Calculated properties

| formula | case | functional | remark | result |
|---|---|---|---|---|
| surface reaction CH$_{3}$OH(ads) + O(ads) → CH$_{3}$O(ads) + OH(ads) on Ru(10$\bar{1}$1) | - | optB88-vdW//rev-vdW-DF2 | the same calculation in rev-vdW-DF2 missed its lab check | activation barrier from the separately adsorbed reactants 0.27 eV |
| low-density a-InGaZnO$_{4}$ model with ρ = 4.75 g·cm⁻³ | In atom (bonded to 5 O; 3.51 Å from the defect) at interstitial H (charge -1; as a hydroxyl; nearest metals In at 2.6 Å, Zn at 2.7 Å, In at 2.7 Å, Ga at 3.0 Å and Ga at 3.1 Å) | r²SCAN | not checked against measurements; a learned potential made the glass; metals trap two of the electrons, and in HSE06 such forms are almost never as stable as charge +1; without the cell's charged background, about 0.2 eV higher per unit of positive charge; with the core hole its sign may differ | initial-state In 1s binding-energy shift (relative to its element's mean in the defect-free film) 0.06 eV; initial-state In 1s binding-energy shift (relative to the same atom without the defect) 0.07 eV |